DFT results

When AuGa2 in Fm-3m is calculated with PET-OMAD-S (machine-learned potential), the isotropic aggregate VP is 3.172 km s⁻¹, the transverse elastic wave velocity in the polycrystal is 1.086 km s⁻¹ and the Debye temperature derived from elastic moduli is 138.4 K. As measured, AuGa2 (Fm-3m) has a Debye temperature of 140 K (from 197Au recoil-free fraction, Mössbauer recoil-free fraction).
We ran PET-OMAD-S (machine-learned potential) on calcium boride in #221 and found that its isotropic aggregate VP is 9.843 km s⁻¹, its transverse elastic wave velocity in the polycrystal is 5.449 km s⁻¹ and its Debye temperature derived from elastic moduli is 837.5 K. Experimentally, CaB6 (Pm-3m) has a Debye temperature of 1085 K.
We ran PBEsol on cubic NiP2 in Pa-3 and found that its isotropic aggregate VP is 7.708 km s⁻¹, its transverse elastic wave velocity in the polycrystal is 4.499 km s⁻¹ and its Debye temperature derived from elastic moduli is 630.1 K.
We ran PBEsol on Al3InP4 in #215 and found that its isotropic aggregate VP is 6.674 km s⁻¹, its transverse elastic wave velocity in the polycrystal is 3.675 km s⁻¹ and its Debye temperature derived from elastic moduli is 438.1 K.
We ran PET-OMAD-S (machine-learned potential) on LiMgPdSn in F-43m and found that its isotropic aggregate VP is 4.386 km s⁻¹, its transverse elastic wave velocity in the polycrystal is 2.323 km s⁻¹ and its Debye temperature derived from elastic moduli is 303.2 K.
We ran PET-OMAD-S (machine-learned potential) on antiperovskite Ca3NGe and found that its isotropic aggregate VP is 6.004 km s⁻¹, its transverse elastic wave velocity in the polycrystal is 3.651 km s⁻¹ and its Debye temperature derived from elastic moduli is 432.1 K.
When cubic lithium sulphide (under 20 GPa pressure) is calculated with PET-OMAD-S (machine-learned potential), the isotropic aggregate VP is 9.396 km s⁻¹, the transverse elastic wave velocity in the polycrystal is 4.933 km s⁻¹ and the Debye temperature derived from elastic moduli is 730.3 K.
When zinc telluride (biaxial ε∥ = -2.4%, (001) plane) is calculated with PBEsol, the isotropic aggregate VP is 3.899 km s⁻¹, the transverse elastic wave velocity in the polycrystal is 2.019 km s⁻¹ and the Debye temperature derived from elastic moduli is 223.5 K. Experimentally, unstrained ZnTe (F-43m) has a longitudinal speed of sound of 3.8 km/s (298 K). Experimentally, unstrained ZnTe (zinc blende, F-43m) has a Debye temperature of 215 K (effective value from Lamb-Mössbauer factor, 67Zn Mössbauer recoil-free fraction).